## low-cristobalite SiO₂(101) carrying 4.9 single (Q³) SiOH groups per 100 Å², reaction Mg-O-H* + Ti(OMe)4 → Mg-O-Ti(OMe)3* + MeOH (next cycle's ligand exchange; following O-H* + MgCp2 → O-Mg(C5H5)* + CpH and then O-Mg(C5H5)* + H2O → O-Mg(OH)* + CpH; the grafted Mg is bonded to two O and one OH of the surface), simulation box cross-sectional area: 1.63 nm2
HSE06-D3(BJ)//r2SCAN+rVV10 with a ωB97M-V cluster correction results
remark: not checked against measurements; the starting surface has a lower form
E_ads before reaction (negative = bound): -2.10 eV
reaction energy from separated reactants to separated products: -0.91 eV
reaction energy ΔE from non-interacting reactants to adsorbed products, desorption not included: -1.75 eV
desorption energy of the gaseous byproduct: 0.84 eV